DFT results

the reaction Si3H8* → SiH3SiH2* + SiH3* on Si-terminated tetragonal WSi2(112) precovered with 4.8 CH3 per nm², 1.24 nm² cell
functional: rev-vdW-DF2
remark: this method missed its lab check on clean surfaces' barriers; the barrier may be too high, as the path starts above the reactants' lowest state; the layer rearranges into a higher form than its reference, and a lower one may exist; DFT didn't follow the whole path
E_TS − E_IS, with the adsorbed reactant as initial state: 1.68 eV
apparent activation barrier, referenced to the gas-phase reactant: 1.31 eV
ΔΔE_TS (covered − clean, each vs. gas phase): 1.35 eV

reaction RuO(cymene)* → RuO* + cymene* on Ru(10-11), cymene: p-cymene
functional: optB88-vdW//rev-vdW-DF2
remark: the same calculation in rev-vdW-DF2 missed its lab check; an adsorbate's ring lies on the surface, and has nearly left its metal; the barrier may be far too high, as the path may not begin at the reactant's lowest pose
E_TS − E_IS, with the adsorbed reactant as initial state: 0.75 eV

reaction Cu(P(CH3)3)(Cp)* → Cu(P(CH3)3)* + (Cp)* on Al-terminated θ-CuAl2(001) precovered with 3.3 (Cp) per nm², 1.83 nm² surface supercell
functional: RPBE//rev-vdW-DF2
remark: the barrier may be far too high, as the path may not begin at the reactant's lowest pose; the surface itself rearranges; the layer rearranges into a higher form than its reference, and a lower one may exist; the search may have missed a lower arrangement of the layer; the reactant is unbound in this method, so this means little
E_TS − E_IS, with the adsorbed reactant as initial state: 1.84 eV

fragmentation of surface-bound Al(N(CH3)2)Cl into AlCl and N(CH3)2 adsorbates on the aluminum-terminated (100) facet of NiAl
functional: optB88-vdW//rev-vdW-DF2
remark: the same calculation in rev-vdW-DF2 missed its lab check
E_TS − E_IS, with the adsorbed reactant as initial state: 0.81 eV

the reaction MoO2I2* → MoOI2* + O* on Mo(321) precovered with 16.2 B per nm², 1.11 nm² cell
functional: optB88-vdW//rev-vdW-DF2
remark: the same calculation in rev-vdW-DF2 missed its lab check on clean surfaces' barriers; it may split as it lands; the saddle has no imaginary mode on a rigid slab; the surface itself rearranges; the search may have missed a lower arrangement of the layer
E_TS − E_IS, with the adsorbed reactant as initial state: 0.81 eV

reaction Co(EtCp)2* → Co(EtCp)* + (EtCp)* on Co/Si-terminated CoSi2(110)
functional: rev-vdW-DF2
remark: this method missed its lab check; DFT didn't follow the whole path
E_TS − E_IS, with the adsorbed reactant as initial state: 1.92 eV
apparent activation barrier, referenced to the gas-phase reactant: 0.16 eV

CH3CH2I* → C2H5* + I* on Rh(111) already carrying 3.0 × 10¹⁴ CH2CHCH2/cm², 1.01 nm² surface supercell
functional: rev-vdW-DF2
remark: this method missed its lab check on clean surfaces' barriers
E_TS − E_IS, with the adsorbed reactant as initial state: 0.46 eV
E_TS − E(separately adsorbed products): 1.82 eV
ΔΔE_TS (covered − clean, each vs. gas phase): 0.43 eV

MoOCl4* → MoOCl3* + Cl* on Si-terminated Mo3Si(110) with 7.4 Cl nm⁻² preadsorbed, 1.35 nm² surface supercell
functional: r²SCAN+rVV10//rev-vdW-DF2
remark: the same calculation in rev-vdW-DF2 missed its lab check on clean surfaces' barriers; the layer rearranges into a higher form than its reference, and a lower one may exist; only an estimate, as no saddle converged
E_TS − E_IS, with the adsorbed reactant as initial state: 1.37 eV

reaction Hf(NH2)CpCl* → Hf(NH2)(Cp)* + Cl* on Hf/N-terminated HfN(100)
functional: rev-vdW-DF2
remark: this method missed its lab check
E_TS − E_IS, with the adsorbed reactant as initial state: 0.47 eV

reaction SiH3N(CH3)2* → SiH2N(CH3)2* + H* on Si-terminated PtSi(011) (axes b < a < c) precovered with 3.8 CH2CHCH2 per nm², 1.58 nm² surface supercell
functional: rev-vdW-DF2
remark: this method missed its lab check on clean surfaces' barriers
E_TS − E_IS, with the adsorbed reactant as initial state: 0.40 eV

splitting of surface-bound N2H4 into surface-bound NH2NH and H on the iridium (111) surface already carrying 1.9 ethylcyclopentadienyl ligands per square nanometer, 1.61 nm² surface supercell
functional: r²SCAN+rVV10//rev-vdW-DF2
remark: the same calculation in rev-vdW-DF2 missed its lab check on clean surfaces' barriers
E_TS − E_IS, with the adsorbed reactant as initial state: 0.75 eV
E_TS − E(separately adsorbed products): 0.90 eV

Al(CH3)2Cl(a) → Al(CH3)Cl(a) + CH3(a) on Al-terminated RuAl(100) with 6.5 adsorbed CH3 per nm², 1.07 nm² surface supercell
functional: optB88-vdW//rev-vdW-DF2
remark: the same calculation in rev-vdW-DF2 missed its lab check on clean surfaces' barriers; an adsorbed state may be short-lived; the saddle has no imaginary mode on a rigid slab; the layer rearranges into a higher form than its reference, and a lower one may exist
E_TS − E_IS, with the adsorbed reactant as initial state: 1.49 eV

reaction Ni(acac)2* → Ni(CH3C(O)CHC(CH2)O)(acac)* + H* on Ni/Si-terminated NiSi(111) precovered with 5.2 Cl per nm², 1.54 nm² cell, acac: acetylacetonate
functional: optB88-vdW//rev-vdW-DF2
remark: the same calculation in rev-vdW-DF2 missed its lab check on clean surfaces' barriers; the layer rearranges into a higher form than its reference, and a lower one may exist; the search may have missed a lower arrangement of the layer
E_TS − E_IS, with the adsorbed reactant as initial state: 1.34 eV

the reaction Si2Cl6* → 2 SiCl3* on Si-terminated tetragonal MoSi2(112) precovered with 12.1 F per nm², 1.24 nm² cell
functional: RPBE//rev-vdW-DF2
remark: the surface itself rearranges; may include a further rebuilding of the surface; only an estimate, as no saddle converged; the reactant is unbound in this method, so this means little
E_TS − E_IS, with the adsorbed reactant as initial state: 2.40 eV

Cl loss from adsorbed AlCl3 to give AlCl2* and Cl* on Al/Sc-terminated Al3Sc(111) with 16.4 atoms/nm² of predeposited Al, 1.16 nm² surface supercell
functional: optB88-vdW//rev-vdW-DF2
remark: the same calculation in rev-vdW-DF2 missed its lab check on clean surfaces' barriers; the surface itself rearranges; an adsorbed state may be short-lived; further bonds break past the saddle
E_TS − E_IS, with the adsorbed reactant as initial state: 0.47 eV

the reaction AlI3* → AlI2* + I* on Al/Rh-terminated RhAl(110) precovered with 15.8 Al per nm², 1.01 nm² cell
functional: RPBE//rev-vdW-DF2
remark: the surface itself rearranges
E_TS − E_IS, with the adsorbed reactant as initial state: 0.12 eV
apparent activation barrier, referenced to the gas-phase reactant: -1.22 eV

the reaction SiH4* → SiH3* + H* on Ru/Si-terminated CsCl-type RuSi(110) precovered with 6.2 CO per nm², 0.97 nm² cell
functional: rev-vdW-DF2
remark: this method missed its lab check on clean surfaces' barriers; it may split as it lands
E_TS − E_IS, with the adsorbed reactant as initial state: 0.65 eV

the reaction CH3CH* → CH3* + CH* on Al-terminated Ni2Al3(10-11)
functional: r²SCAN+rVV10//rev-vdW-DF2
remark: the same calculation in rev-vdW-DF2 missed its lab check
E_TS − E_IS, with the adsorbed reactant as initial state: 1.45 eV

reaction MoH2Cp2* → MoHCp2* + H* on Si-terminated Mo5Si3(110)
functional: rev-vdW-DF2
remark: this method missed its lab check
E_TS − E_IS, with the adsorbed reactant as initial state: 0.23 eV
apparent activation barrier, referenced to the gas-phase reactant: -1.34 eV

elementary step CH2NN* + * → CH2* + N2* on Pt(111)
functional: optB88-vdW//rev-vdW-DF2
remark: the same calculation in rev-vdW-DF2 missed its lab check
E_TS − E_IS, with the adsorbed reactant as initial state: 0.39 eV

SiClCH3* dissociation into CH3* and SiCl* on the Si/Ti-terminated Ti5Si3(0001) surface
functional: r²SCAN+rVV10//rev-vdW-DF2
remark: the same calculation in rev-vdW-DF2 missed its lab check; run without spin, with rev-vdW-DF2's change with spin added; the program warned about an electronic state
E_TS − E_IS, with the adsorbed reactant as initial state: 1.46 eV

ZrF2(ads) → ZrF(ads) + F(ads) on clean Si-terminated ZrSi2(021), axes c < a < b
functional: rev-vdW-DF2
remark: this method missed its lab check
E_TS − E_IS, with the adsorbed reactant as initial state: 0.83 eV